Computed values

An inhibitor layer of methanesulfonic acid (bound by MeSO3H → CH3SO3* + ½ H2) on bare (111) face of copper (1.48 nm² cell) was studied in RPBE//r2SCAN+rVV10 (remark: r2SCAN+rVV10 missed its lab check on layers' densities and losses), where its differential reaction energy per molecule between coverages of 0 and 0.7 nm⁻² equals 0.04 eV, its differential reaction energy per molecule between coverages of 0.7 and 1.3 nm⁻² equals 0.26 eV, its differential reaction energy per molecule between coverages of 1.3 and 2 nm⁻² equals 0.06 eV, its differential reaction energy per molecule between coverages of 2 and 2.7 nm⁻² equals 0.17 eV, its differential reaction energy per molecule between coverages of 2.7 and 3.4 nm⁻² equals 0.43 eV and its differential reaction energy per molecule between coverages of 3.4 and 4 nm⁻² equals 0.07 eV. Within rev-vdW-DF2//r2SCAN+rVV10, an inhibitor layer of butylphosphonic acid (bound by BuPO3H2 → PC4H10O3* + ½ H2) on bare Pt(111) (1.67 nm² cell) (remark: r2SCAN+rVV10 missed its lab check on layers' densities and losses) is found to have a differential reaction energy per molecule between coverages of 3.6 and 4.2 nm⁻² of -1.78 eV. An inhibitor layer of methanethiol (bound by MeSH → CH3S* + ½ H2) on bare (110) face of tungsten (1.48 nm² cell) was studied in r2SCAN+rVV10 (remark: this method missed its lab check on layers' densities and losses; its electronic state is in doubt), where its differential reaction energy per molecule between coverages of 0 and 0.7 nm⁻² equals -2.57 eV, its differential reaction energy per molecule between coverages of 0.7 and 1.3 nm⁻² equals -2.56 eV, its differential reaction energy per molecule between coverages of 1.3 and 2 nm⁻² equals -2.54 eV, its differential reaction energy per molecule between coverages of 2 and 2.7 nm⁻² equals -2.50 eV, its differential reaction energy per molecule between coverages of 2.7 and 4 nm⁻² equals -2.42 eV and its differential reaction energy per molecule between coverages of 4 and 4.7 nm⁻² equals -2.09 eV. Within rev-vdW-DF2//r2SCAN+rVV10, an inhibitor layer of bis(dimethylamino)dimethylsilane (bound by SiMe2(NMe2)2 + H* → SiC4H12N* + C2H7N) on amorphous HfO₂ with 6.7 OH/nm² (1.19 nm² cell) (remark: r2SCAN+rVV10 missed its lab check on layers' densities and losses; one patch of a glass that a learned potential made; sensitive to the site) is found to have a differential reaction energy per molecule between coverages of 0 and 0.8 nm⁻² of -1.26 eV. An ordered monolayer of the thiol C8H18S (R-SH → RS* + ½ H2, R = octyl) on adsorbate-free TiN(100) was studied in r2SCAN+rVV10 on rev-vdW-DF2 geometries (remark: not checked against measurements; a small difference, which magnifies errors), where its differential reaction energy per molecule from 3.20 to 3.74 molecules/nm² (negative = favorable) equals -2.1 eV and its differential reaction energy per molecule from 3.74 to 4.48 molecules/nm² (negative = favorable) equals -2.1 eV. Within r2SCAN+rVV10 on rev-vdW-DF2 geometries, an ordered monolayer of the phosphonic acid C12H11O3P (R-PO(OH)2 → RPO3H* + ½ H2, R = biphenyl-4-yl) on Mo(110) (clean surface) (remark: not checked against measurements; a small difference, which magnifies errors) is found to have a differential reaction energy per molecule from 3.58 to 4.09 molecules/nm² (negative = favorable) of -3.9 eV and a differential reaction energy per molecule from 4.09 to 4.77 molecules/nm² (negative = favorable) of -5.4 eV. An inhibitor layer of methanesulfonic acid (bound by MeSO3H → CH3SO3* + ½ H2) on bare (0001) face of ruthenium (1.57 nm² cell) was studied in r2SCAN+rVV10 (remark: this method missed its lab check on layers' densities and losses), where its differential reaction energy per molecule between coverages of 0 and 0.6 nm⁻² equals -2.24 eV, its differential reaction energy per molecule between coverages of 0.6 and 1.3 nm⁻² equals -2.25 eV, its differential reaction energy per molecule between coverages of 1.3 and 1.9 nm⁻² equals -2.22 eV, its differential reaction energy per molecule between coverages of 1.9 and 2.5 nm⁻² equals -2.22 eV, its differential reaction energy per molecule between coverages of 2.5 and 3.2 nm⁻² equals -2.13 eV and its differential reaction energy per molecule between coverages of 3.2 and 3.8 nm⁻² equals -2.16 eV. An ordered monolayer of the thiol C11H25NS (R-SH → RS* + H*, R = 11-aminoundecyl, H* on a surface anion) on bare Cu2O(111) was studied in optB88-vdW on rev-vdW-DF2 geometries (remark: not checked against measurements; a non-stoichiometric surface may be more stable; a small difference, which magnifies errors; at one density or more, the molecules pull a cation off the surface, and may etch it; at one density or more, includes a rearrangement of the surface), where its differential reaction energy per molecule from 3.23 to 4.84 molecules/nm² (negative = favorable) equals -3.2 eV. An inhibitor layer of chlorotrimethylsilane (bound by SiMe3Cl + H* → SiC3H9* + HCl) on methyl-terminated amorphous SiO₂ with residual OH (2.8 Si-CH₃ and 1.4 OH per nm²), a model of SiOCH (1.45 nm² cell) was studied in rev-vdW-DF2//r2SCAN+rVV10 (remark: r2SCAN+rVV10 missed its lab check on layers' densities and losses; another form might fill its gaps; one patch of a glass that a learned potential made; the slab may have a lower form; this layer may not form), where its differential reaction energy per molecule between coverages of 0 and 0.7 nm⁻² equals -0.29 eV and its differential reaction energy per molecule between coverages of 0.7 and 1.4 nm⁻² equals 0.97 eV. An inhibitor layer of pyridine (bound by pyridine + H* → C5H6N*) on amorphous TiO₂ with 4.1 OH/nm² (1.46 nm² cell) was studied in HSE06-D3(BJ)//r2SCAN+rVV10 (remark: r2SCAN+rVV10 missed its lab check on layers' densities and losses; one more molecule would fit; one patch of a glass that a learned potential made), where its differential reaction energy per molecule between coverages of 0.7 and 1.4 nm⁻² equals -1.12 eV and its differential reaction energy per molecule between coverages of 1.4 and 2 nm⁻² equals -0.85 eV. An ordered monolayer of the phosphonic acid C12H11O3P (R-PO(OH)2 → RPO3H* + H*, R = biphenyl-4-yl, H* on a surface anion) on bare α-Al2O3(0001) was studied in r2SCAN+rVV10 on rev-vdW-DF2 geometries (remark: not checked against measurements; a small difference, which magnifies errors; at one density or more, protons moved, so the layer isn't quite the equation's product; at one density or more, includes a rearrangement of the surface), where its differential reaction energy per molecule from 2.56 to 3.41 molecules/nm² (negative = favorable) equals -2.1 eV and its differential reaction energy per molecule from 3.41 to 5.11 molecules/nm² (negative = favorable) equals -4.5 eV. An inhibitor layer of butanethiol (bound by BuSH + NH2* → C4H9S* + NH3) on Si(100)-(2×1) with one Si–NH₂ and one Si–H per dimer and all Si–NH₂ sites along the same edge of the row (1.18 nm² cell) was studied in rev-vdW-DF2//r2SCAN+rVV10 (remark: r2SCAN+rVV10 missed its lab check on layers' densities and losses; this layer may not form), where its differential reaction energy per molecule between coverages of 0 and 0.8 nm⁻² equals -0.66 eV, its differential reaction energy per molecule between coverages of 0.8 and 1.7 nm⁻² equals -0.69 eV, its differential reaction energy per molecule between coverages of 1.7 and 2.5 nm⁻² equals -0.54 eV and its differential reaction energy per molecule between coverages of 2.5 and 3.4 nm⁻² equals -0.47 eV. Within r2SCAN+rVV10 on rev-vdW-DF2 geometries, an ordered monolayer of the silanetriol C12H12O3Si (O-H* + R-Si(OH)3 → O-Si(OH)2R* + H2O, R = biphenyl-4-yl) on β-Si₃N₄(0001) substrate with 6.0 OH sites/nm² and 6.0 NH sites/nm² (remark: not checked against measurements; the silanes aren't cross-linked; a small difference, which magnifies errors) is found to have a differential reaction energy per molecule from 2.00 to 4.00 molecules/nm² (negative = favorable) of -0.7 eV.